compound & space group & system & functional & result & measured \\
\hline
Lu3O4I & Cmcm & - & GGA-PBE & density 9.36 g/cm^3; cohesive energy per atom 6.33 eV/atom & - \\
BeCo2Si & Fm-3m & - & GGA-PBEsol & density 6.89 g/cm^3; N(EF) 0.34 per eV per atom & - \\
Ga2MnSe4 & I-4 & - & r2SCAN+rVV10 & density 4.92 g/cm^3; ΔE vs. competing phases -10 meV atom⁻¹; cohesive energy per atom 3.68 eV/atom & - \\
Ta2SrO6 & P63/mcm & - & r²SCAN & density 6.94 g/cm^3; cohesive energy per atom 7.12 eV/atom & - \\
Zn2CaP2 & P-3m1 & - & GGA-PBE & density 4.00 g/cm^3; ΔE vs. competing phases -114 meV atom⁻¹; cohesive energy per atom 2.94 eV/atom & - \\
P4N2H4S5 & P1 & - & r2SCAN+D4 & density 1.98 g/cm^3; ΔE vs. competing phases 40 meV atom⁻¹ & - \\
Na2PbS2 & Pbcn & - & r2SCAN+rVV10 & density 4.30 g/cm^3; cohesive energy per atom 3.26 eV/atom & - \\
PaTiAs & P4/nmm & - & r²SCAN & density 9.65 g/cm^3; ΔE vs. competing phases 122 meV atom⁻¹; cohesive energy per atom 5.39 eV/atom; N(EF) 1.50 per eV per atom & - \\
Hg3Tl2Se3S & C2 & - & r2SCAN+rVV10 & density 8.68 g/cm^3; ΔE vs. competing phases 1 meV atom⁻¹; cohesive energy per atom 2.34 eV/atom & - \\
NbLiO3 & Ima2 & - & r²SCAN & density 2.83 g/cm^3; ΔE vs. competing phases 133 meV atom⁻¹; cohesive energy per atom 5.97 eV/atom & NbLiO3 (trigonal, R3c): density = 4.64 g/cm³ (X-ray density) \\
Ra3Ac2O6 & P-3m1 & - & r²SCAN & density 8.74 g/cm^3; cohesive energy per atom 5.60 eV/atom & - \\
CsNaThF6 & P-3 & - & r²SCAN & density 5.46 g/cm^3; ΔE vs. competing phases -11 meV atom⁻¹; cohesive energy per atom 5.30 eV/atom & - \\
Gd4Pd9Sn3 & Pm-3m & - & r²SCAN & density 10.48 g/cm^3; ΔE vs. competing phases 97 meV atom⁻¹; cohesive energy per atom 4.69 eV/atom; N(EF) 0.58 per eV per atom & - \\
Mn3Ba2As3F & P4/nmm & - & r2SCAN+rVV10 & density 5.66 g/cm^3; ΔE vs. competing phases -15 meV atom⁻¹; cohesive energy per atom 4.32 eV/atom & - \\
ReBaO2N & P4/mmm & spin polarization neglected & r²SCAN & density 9.52 g/cm^3; cohesive energy per atom 5.75 eV/atom; N(EF) 0.38 per eV per atom & - \\
V2KO4 & Pmmn & - & r²SCAN & density 3.62 g/cm^3; ΔE vs. competing phases 25 meV atom⁻¹; cohesive energy per atom 5.62 eV/atom; N(EF) 0.17 per eV per atom & - \\
FeCrO4H2 & P21 & - & r2SCAN+U & density 4.46 g/cm^3; ΔE vs. competing phases 3 meV atom⁻¹ & - \\
Al3Ni2Y13 & Immm & - & r²SCAN & density 4.47 g/cm^3; ΔE vs. competing phases 57 meV atom⁻¹; cohesive energy per atom 4.29 eV/atom; N(EF) 0.95 per eV per atom & - \\
Cr4ScN5 & I4/m & - & r2SCAN+rVV10 & density 5.77 g/cm^3; cohesive energy per atom 5.51 eV/atom & - \\
RbRu2O6 & Fd-3m & - & r²SCAN & density 4.98 g/cm^3; cohesive energy per atom 4.57 eV/atom; N(EF) 0.327 per eV per atom & - \\
chalcopyrite SnZnAs2 & - & - & r²SCAN & density 5.48 g/cm^3; ΔE vs. competing phases -94 meV atom⁻¹; cohesive energy per atom 2.88 eV/atom & density = 5.53 g/cm³ (298 K, pycnometry) \\
ordered Mg0.5Zn0.5Te0.5Se0.5 & R3m & - & r2SCAN+rVV10 & density 4.51 g/cm^3; ΔE vs. competing phases 38 meV atom⁻¹; cohesive energy per atom 3.14 eV/atom & - \\
MnNaSb & P4/nmm & - & GGA-PBE & density 4.59 g/cm^3; ΔE vs. competing phases -3 meV atom⁻¹; cohesive energy per atom 2.79 eV/atom & density = 4.39 g/cm³ (Cu2Sb type, measured density) \\
Mo3Al2O12 & R-3c & - & r2SCAN+U & density 3.24 g/cm^3; ΔE vs. competing phases -24 meV atom⁻¹ & - \\